DFT results

r2SCAN meta-GGA gives an O atom (bonded to 1 In and 2 Ga; 2.66 Å from the defect) at an O vacancy (charge 0; the missing O was bonded to 4 Ga; nearest metals Ga at 1.3 Å, Ga at 1.6 Å, Ga at 2.3 Å, Ga at 2.3 Å and Ga at 3.4 Å) in In-Ga-O in the amorphous phase (In:Ga at. ratio 1:5) (remark: such values missed their lab check; a learned potential made the glass) an electric quadrupole coupling constant C_Q of the O-17 nucleus of -4.89 MHz and an EFG asymmetry parameter η of 0.80.
r2SCAN meta-GGA predicts that Ni on the Si site at the Si-terminated NiSi2(111)/Si-terminated 3C-SiC(111) coincidence interface (substituting on the most open Si site, one antisite atom per 1.13 nm², matched at 9:13 surface cells, rotated by 13.9°, SiC strained by 2.9% and 2.9%) (remark: not checked against measurements; an idealized interface, with no sites tried inside the SiC) has an energy change on moving the solute from a substitutional site in bulk NiSi2 to the segregation site of 1.96 eV.